Simulation summary

Li13InNb14O28 (space group P-3) was studied in r²SCAN, where its mean atomic volume equals 10 A^3/atom. CaMgAl2Si2N6 (space group Pc) was studied in HSE, where its theoretical min. direct gap equals 5.34 eV. In5Zr8N11 (space group R-3m) was studied in GGA-PBEsol, where its magnetization M equals 0.0 μB per atom. Within GGA-PBEsol, LaThB4C2 (space group R-3m) is found to have a compression modulus of 167 GPa. Within r²SCAN, IrGeAs (space group Pmn2_1) is found to have a density of 11.03 g cm⁻³, an energy relative to competing phases of 6 meV atom⁻¹ and a crystal binding energy relative to isolated atoms of 5.03 eV atom⁻¹. Within HSE, Cs2ZnTiTe4 (space group Fddd) is found to have a theoretical min. direct gap of 2.13 eV and a theoretical fundamental gap including spin–orbit effects of 2.02 eV. Within r²SCAN, the (001) surface of ZnB12C2 (space group Imma) (remark: may be polar) is found to have a surface energy per unit area of 2.4 J/m^2. Within r²SCAN+U, the (10-10) surface of CuCoO2 (space group P6_3/mmc) (treated as non-magnetic) is found to have a surface energy per unit area of 1.4 J/m^2. Au2Ge5 (space group Pmma) was studied in r²SCAN, where its formation energy per atom equals 0.1 eV atom⁻¹. Ta (space group Pmma) was studied in r²SCAN, where its formation energy per atom equals 0.1 eV atom⁻¹. Within r²SCAN+rVV10, the (0001) surface of AuHg2 (space group P6_3/mmc) is found to have a workfunction of 4.3 eV. Ba23Sr6CuO30 (space group P1) was studied in PBE0, where its mean atomic volume equals 20 A^3/atom. Within GGA-PBEsol, YZrAs2 (space group R-3m) is found to have a density of 6.38 g cm⁻³, an energy relative to competing phases of 21 meV atom⁻¹ and a N(EF) of 0.45 per eV per atom. Within r²SCAN+rVV10, the (213) surface of Cs3MgI5 (space group I4/mcm) (remark: perhaps lowered by a distortion) is found to have a surface energy per unit area of 0.2 J/m^2. Within r²SCAN, Fe2TaAl (space group P4/mmm) is found to have a magnetization M of 0.0 μB per atom. Within r²SCAN+rVV10, against HSE06's band edges, Sb on Te's site in TeSe3O (space group P1) is found to have a deepest defect energy level (above the VBM or below the CBM, whichever is closer) of 0.11 eV and an EA − EV of 0.11 eV.